When rhombohedral SmLa (R3̄m, No. 166) (+1.5% uniaxial strain along [1-100]) is calculated with RPBE, the electronic DOS in a window of about ±0.2 eV centered on the Fermi energy is 4.264 states/eV per atom, the spin polarization near the Fermi level is 65.37 % and the maximum spin magnetic moment on a single atom is 5.792 Bohr magnetons. We ran rSCAN on rhombohedral Pt₃ISn₂N (R3m, No. 160) (remark: doubtful) and found that its electronic DOS in a window of about ±0.2 eV centered on the Fermi energy is 0.216 states/eV per atom. We ran PBE+D3(BJ) on Al2SbP (R-3m) and found that its electronic DOS in a window of about ±0.2 eV centered on the Fermi energy is 0.368 states/eV per atom and its ⟨vF⟩ is 8.812 10⁵ m/s. When monoclinic PtNi₃GeSi₃ (Pm, No. 6) (-1% biaxial strain in the (001) plane) is calculated with PBEsol, the electronic DOS in a window of about ±0.2 eV centered on the Fermi energy is 0.311 states/eV per atom, the strain energy is 2.494 meV per atom and the mean biaxial stress (tension positive) is -3.054 GPa.